## unsupported (-111) nanosheet comprising 5 cationic layers of m-Hf0.5Zr0.5O2 (P21/c), ordering: alternating Hf/Zr planes, cell: 2×1, adsorbates: none
r2SCAN+rVV10 results
remark: not checked against measurements
mean bond length of O bound to 2 cations (at the surface): 1.98 Å
mean Bader charge of O bound to 2 cations (at the surface): -1.21 e
mean bond length of O bound to 3 cations (at the surface): 2.14 Å
mean Bader charge of O bound to 3 cations (at the surface): -1.33 e
mean bond length of O bound to 4 cations (at the surface): 2.19 Å
mean Bader charge of O bound to 4 cations (at the surface): -1.36 e

## unsupported 3-cation-layer ZrO2 (110) slab cleaved from the tetragonal P42/nmc phase, 3.6 x 3.6 x 5.2 Å reference cell for hkl, uncovered surfaces
r2SCAN+rVV10 results
remark: not checked against measurements; the film left that phase as it relaxed, and what it became depends on the search
mean bond length of O bound to 2 cations (at the surface): 2.03 Å
mean Bader charge of O bound to 2 cations (at the surface): -1.27 e
mean bond length of O bound to 3 cations (at the surface): 2.11 Å
mean Bader charge of O bound to 3 cations (at the surface): -1.33 e

## free-standing HfO2 slab (parent phase: polar orthorhombic Pca21, orientation: (101), cation layers: 8), biaxially strained by -3%, positive and negative faces capped with OH⁻ and H⁺ respectively, 1 of each per 34 Å² cell, polar axis [001]
r2SCAN+rVV10 results
remark: not checked against measurements
mean bond length of O bound to 2 cations (at the polarization's positive face): 2.00 Å
mean Bader charge of O bound to 2 cations (at the polarization's positive face): -1.27 e
mean bond length of O bound to 3 cations (at the polarization's positive face): 2.17 Å
mean Bader charge of O bound to 3 cations (at the polarization's positive face): -1.32 e
mean bond length of OH bound to 2 cations (at the polarization's positive face): 2.20 Å
mean Bader charge of OH bound to 2 cations (at the polarization's positive face): -0.69 e